Simulation summary

Within DFT-PBE, the (10-11) surface of Sn4As3 in R-3m (3.6 Å film) is found to have a mean NN distance of 2.697 Å, a slab thickness between the outermost nuclei of 2.515 Å and a min. internuclear distance of 2.660 Å.
The (10-10) surface of NiAl in R-3m (5.5 Å film) was studied in DFT-PBEsol, where its mean NN distance equals 2.392 Å, its slab thickness between the outermost nuclei equals 4.732 Å and its min. internuclear distance equals 2.341 Å.